Calculated properties

## chalcopyrite ZnSiN2
HSE results
calculated band gap: 4.60 eV